DFT results

Calculations on tetragonal YCr2Si2C in P4/mmm (no spin) with r2SCAN yield a theoretical density of 5.36 g/cm^3, a cohesive energy (E_coh) of 5.07 eV per atom and a DOS at the Fermi level of 0.657 per eV per atom. Calculations on orthorhombic BeCN2 in Cmc21 with r2SCAN yield a theoretical density of 2.16 g/cm^3, a ΔE vs. competing phases of 65 meV per atom and a cohesive energy (E_coh) of 5.77 eV per atom. With r2SCAN, we obtain for orthorhombic KCu2F5 in Cmmm a theoretical density of 4.25 g/cm^3, a ΔE vs. competing phases of 28 meV per atom and a cohesive energy (E_coh) of 3.78 eV per atom. Calculations on trigonal RbKBe2As2 in P-3m1 with r2SCAN+rVV10 yield a theoretical density of 3.49 g/cm^3, a ΔE vs. competing phases of 38 meV per atom and a cohesive energy (E_coh) of 3.13 eV per atom.